DFT results

r²SCAN+U predicts that CuHfLiNd3O28S4Te4 [P1, no. 1] has an atomic volume of 13.7 Å^3/atom.
r2SCAN gives AgGaLaO6Ta [P21, no. 4] an E_f of -2.62 eV/atom.
r2SCAN gives CCeN2Zr2 [C2/m, no. 12] a bulk modulus B0 of 209 GPa.
r²SCAN+rVV10 gives CsGaGe4Se10 [I-4, no. 82] a mass density of 3.65 g/cm^3, a decomposition energy (negative if stable) of 29 meV/atom and a cohesive energy per atom of 3.44 eV/atom.
r2SCAN predicts that PtSb4Sc4 [P-43m, no. 215] has an atomic volume of 24.8 Å^3/atom.
HSE06 predicts that AsCuO4Zn [R3, no. 146] has an E_f of -1.20 eV/atom.
r²SCAN+rVV10 predicts that BaO2Y2 [I4/mmm, no. 139] has an E_f of -2.53 eV/atom.
r2SCAN gives the (201) SiTiZr2 surface [P42/n, no. 86] a surface energy γ of 1.90 J m⁻².
r²SCAN+rVV10 predicts that AlAs9In8 [I-4m2, no. 119] has a mass density of 5.44 g/cm^3, a decomposition energy (negative if stable) of 4 meV/atom and a cohesive energy per atom of 3.29 eV/atom.
r²SCAN+U ΔSCF, scaled to measurement predicts that YAlO3 [Pnma] has an estimated lowest 4f→5d absorption energy of Ce³⁺ of 4.14 eV.
r²SCAN+rVV10 predicts that CdIn4Li4S6Se4Zn [P21/m, no. 11] has a bulk modulus B0 of 39 GPa.
MS2 predicts that Lu6NaPt7 [R-3, no. 148] has a magnetic moment of 0.00 μB per atom.
r2SCAN predicts that AgHfRbSTe2 [P21/m, no. 11] has an E_f of -1.12 eV/atom.
r2SCAN gives Cr2Cu3IrO6 [C2/m, no. 12] an E_f of -1.36 eV/atom.
HSE06 gives BaBeFO4P [P21/c, no. 14] a theoretical band-gap energy of 7.61 eV.
r2SCAN predicts that LaNiGa3 [Cmmm] has a magnetic moment of 0.00 μB per atom.